First-principles data

Task: estimate the HSE06 ΔSCF result for the mean line of the regular Si atoms inside the amorphous SiO2 on the channel's lower face in a stack of La-incorporated HfO2/SiO2 on Si(001) (remark: one small model of the interface; the frozen core made Si's shifts 12% too large in test molecules; includes this model's interface dipole).
Answer: ΔBE(Si 2p) vs. the mean in the Si interior 3.65 eV

Task: estimate the RPBE on r2SCAN geometries result for copper diffusion by exchange with a vacancy in HfB2 (P6/mmm) (substitutional on the Hf site, paired with V_Hf) (remark: not checked against measurements; may not be converged with the cell's size).
Answer: solute–vacancy binding enthalpy at 0 K (positive when the pair is bound) -0.12 eV

Q: What does HISS give for Sc on Hf's site next to interstitial H in monoclinic HfO2 (P21/c) (net spin 1 μB at charge -1 and 0 μB at charge -2) (remark: one charge is never the lowest (negative U); the pair isn't bound at some charges; one vibration describes it poorly; the carrier changes its orbital on the way; the host also self-traps holes; such barriers missed their lab check, and real ones can be far lower)?
A: The height of the crossing point above the initial-state minimum in the configuration coordinate diagram, hole capture at q = -2 is 1.25 eV and the ΔE_b for h⁺ capture (Marcus), initial charge state -2 is 0.07 eV.

Task: estimate the PBEsol ΔSCF on r2SCAN+rVV10 geometries result for a C atom (bonded to H and 2 C; one of 2 alike) of intact adsorbed RuCp2 on bare Mo(110) (coverage 0.89 per nm²) (remark: not checked against measurements; partly dissociated, with a bond stretched by over 18%).
Answer: ΔBE(C 1s) vs. C bonded to H, 2 C and Ru in RuCp2(g) after adding Φ of the adsorbate-free surface -1.48 eV

Task: estimate the DFT-LDA result for antipolar orthorhombic (Pbca) HfO2 doped with 3.12 cat.% Mg, charge-compensated by oxygen vacancies on 1.56% of the O sites (film constrained in plane to the (111) net of the polar phase, biaxially strained by +1%, own lowest-energy orientation, alloy modeled by one Hf31MgO63 SQS) (remark: not checked against measurements).
Answer: shortest cell edge in the pseudocubic setting 4.981 angstrom, intermediate axis length of the pseudocubic unit cell 5.026 angstrom and largest pseudocubic lattice parameter 5.201 angstrom

Q: What does hybrid DFT (HSE06) give for N-doped Pca2₁ Hf0.5Zr0.5O2 with N substituting on 9.38% of the anion sublattice and compensating O vacancies on 4.69% of O sites (fully relaxed (zero stress), one Hf16Zr16O55N6 SQS realization, single ferroelectric domain, Voigt axes 1 ∥ long lattice vector and 3 ∥ P counted from fluorite) (remark: not checked against measurements; the polar phase is strongly distorted; a more distorted form of the stress-free polar phase is lower)?
A: The stress-form piezoelectric constant (e33) is -0.65 C/m2, the stress-form piezoelectric constant (e31) is -0.58 C/m2, the stress-form piezoelectric constant (e32) is -0.89 C/m2, the stress-form piezoelectric constant (e15) is -0.03 C/m2 and the stress-form piezoelectric constant (e24) is 0.54 C/m2.

Task: estimate the rev-vdW-DF2 result for the band of the bend of SiH bonded to three Ge (one mode per cell) on H-saturated Si0.5Ge0.5(100)-(2×1) with one H per dimerized surface atom (cell covering 1.2 square nanometres) (remark: one random arrangement of the alloy).
Answer: harmonic frequency ω 574 cm-1

Q: What does ωB97M-V//ωB97X-D3(BJ) give for gaseous ZrClBr (name: bromochlorozirconium) (remark: not checked against measurements)?
A: The adiabatic IE is 7.17 eV and the electron affinity at the fixed neutral geometry is 1.45 eV.

Q: What does r2SCAN+rVV10 give for Ge(100) slab with Cl surface coverage of 1.6 atoms per square nanometre, built from the bare p(2×2) surface with buckled dimers (simulation cell with a 1.28 nm² cross-section parallel to the surface)?
A: The back bonds broken per computational cell is 0.0.

Task: estimate the CCSD(T)//ωB97X-D3(BJ) result for the gas-phase dissociative ionization e⁻ + TaEtCl2 → TaEtCl⁺ (rearranged) + Cl + 2 e⁻ (remark: not checked against measurements; a ground state's spin is unsure).
Answer: thermodynamic threshold (T = 0 K) 11.72 eV

Q: What does RPBE + transition-state theory with r2SCAN vibrations give for Zr_Si–V_Si defect complex in ZrSi2 (Cmcm) (remark: the same calculation in r2SCAN missed its lab check on diffusion in compounds; a lower path may exist)?
A: The log₁₀ of the defect's own diffusivity parallel to a (cm²/s, not multiplied by defect concentration) at 300 °C is -20.0.

Task: estimate the DFT (PBEsol) result for diffusion of the Ni self-interstitial along the Σ7 (321)[-111] symmetric tilt grain boundary in CsCl-type NiAl (remark: not checked against measurements).
Answer: energy barrier to migration along [-111] 0.57 eV

Q: What does transition-state theory on optB88-vdW//r2SCAN+rVV10 give for the reaction C5H7O2* + H2O → Hacac + OH* at a full inhibitor layer of acetylacetone (enol) (bound by Hacac + OH* → C5H7O2* + H2O; 3.1 per nm²) on amorphous Ta2O5 with 4.7 OH per nm² (1.27 nm² cell, gas at 10 Pa) (remark: r2SCAN+rVV10 missed its lab check on layers' densities and losses; one patch of a glass that a learned potential made; the loss may only thin the layer; the slab has a lower form; the top comes before the co-reactant splits; with estimated vibrations)?
A: The log10 of the net turnover frequency in s⁻¹ at 150 °C, neglecting competing reactions is -5.9, the log10 of the net turnover frequency in s⁻¹ at 250 °C, neglecting competing reactions is -3.3, the log10 of the net turnover frequency in s⁻¹ at 350 °C, neglecting competing reactions is -1.6 and the log10 of the net turnover frequency in s⁻¹ at 450 °C, neglecting competing reactions is -0.3.

Task: estimate the ωB97M-V//ωB97X-D3(BJ) result for the gas-phase dissociation YMe2(OH)⁺ → YMe2 + OH⁺ (remark: not checked against measurements).
Answer: dissociation energy (T = 0 K) 10.71 eV

Q: What does HSE06-D3(BJ)//r2SCAN+rVV10 give for the etch step (*O)3Si(CH3) + HF(g) + H2O(g) → (*O)2SiF(CH3) + *OH + H2O(g) (HF breaking the Si-O back bond, with H2O as the proton's relay) on amorphous SiO2 with 4.1 Si-CH3 per nm² (at the Si that starts bonded to O at 1.61, O at 1.64, O at 1.66 and C at 1.84 Å, whose 1.66 Å bond breaks, 1.45 nm² cell) (remark: may include the release of crowding strain; one patch of a glass that a learned potential made; one site of one small amorphous model)?
A: The calculated gap between the highest occupied and lowest unoccupied levels of the thin slab, surface states included, after the step and loss of any gaseous product is 6.67 eV, the slab HOMO energy vs. vacuum after reaction, with any gas-phase product removed is -7.76 eV and the E_LUMO − E_vac of the slab (after the step, any gaseous product desorbed) is -1.10 eV.

Task: estimate the LAK on r2SCAN geometries result for an O atom (bonded to 1 In, 1 Ga and 2 Zn; to 1 In, 1 Ga and 1 Zn without the defect; 3.89 Å from the defect) at interstitial H (charge +1; as a hydroxyl; nearest metals Zn at 2.3 Å, In at 2.5 Å, In at 2.6 Å, Ga at 2.8 Å and Zn at 3.0 Å) in InGaZnO4 with an amorphous structure (remark: such values missed their lab check; a learned potential made the glass).
Answer: C_Q (e²qQ/h) of ¹⁷O -2.59 MHz